Computed values

Formula; Space group; Theory; Calculated Eg (direct) [eV]
LaI3; Cmcm; HSE; 2.89